Formula, System, Functional, Remark, Base-10 logarithm of the reverse rate coefficient in s⁻¹ at 250 °C
bare Cu(111), "reaction HfCp(NMe2)3 → C11H22HfN3* + H* (by C-H scission; HfCp(NMe2)3 = (cyclopentadienyl)tris(dimethylamido)hafnium) at a full inhibitor layer of hexafluoroacetylacetone (enol) (bound by Hhfac → C5HO2F6* + ½ H2; 2.7 per nm²), 1.48 nm² cell, gas at 10 Pa", transition-state theory on r2SCAN+rVV10, "not checked against measurements; a product has no bond to the surface, and might desorb; an unconfirmed saddle; the inhibitors move aside, over an unknown barrier; with estimated vibrations", 3.7